DFT results

* rearranged form of amorphous SiO2 with OH, then modified (added HF: 4.1 per nm²), recoil ejection of SiF2(OH) from the surface, kick along the outward normal to the group SiF2(OH) as a whole, which has 1 Si-O bond to the surface and whose Si lies 2.76 Å below the highest atom, 1.45 nm² cell at 0 K, one trajectory after a recoil of 15.33 eV: r2SCAN molecular dynamics (remark: a learned potential made the glass) normal kinetic energy of SiF2(OH) at 8.8 fs 13.29 eV, normal kinetic energy of SiF2(OH) at 19.3 fs 10.03 eV, normal kinetic energy of SiF2(OH) at 29.8 fs 7.46 eV, normal kinetic energy of SiF2(OH) at 43.3 fs 4.85 eV, normal kinetic energy of SiF2(OH) at 59.8 fs 2.62 eV, normal kinetic energy of SiF2(OH) at 85.3 fs 0.98 eV